Calculated properties

* Fe3Ir2 intermetallic [#164]: DFT-r2SCAN V/N 13.2 Å^3/atom
* Rb3Mg2HgBi3 intermetallic [#59]: DFT-HSE06 calculated direct band gap 0.40 eV
* K2PdS2 [Immm]: an optimally tuned hybrid with spin-orbit coupling calculated band gap 2.88 eV
* TcP3 [P21/m]: DFT-r2SCAN formation energy per atom -0.28 eV/atom